First-principles data

With r2SCAN+rVV10, we obtain for AgBi₂Te₄(401) surface (C2/m) a surface energy γ of 0.3 J m⁻².